Zn5CdTe6 in P3m1, trigonal by r2SCAN meta-GGA -> E_f -0.55 eV atom⁻¹
Al3GaAsSb3 in P3m1, trigonal, [0001] axis strained uniaxially by -1.2% by DFT (PBEsol) -> calculated band gap Eg 0.00 eV
Pd5InP in P4/mmm by HSE06 hybrid DFT -> density of states N(E) averaged over approximately EF ± 0.2 eV 0.146 states/eV per atom
MoNa2F5 in P4/mmm, tetragonal by TPSS (remark: not the ground state) -> total magnetic moment per atom 0.38 μB/atom